Calculated properties

HSE06-D3(BJ)//r2SCAN+rVV10 run on otherwise H-saturated Si(001)(2×1), reaction SiH4(g) → SiH3* + H* (dissociative adsorption) at the two atoms of one dimer (bare Ge and bare Ge), 2.36 nm² simulation cell (remark: not checked against measurements) finished: reactant adsorption energy (negative if bound) = -0.40 eV, E_rxn (product vs. separated reactants) = -1.92 eV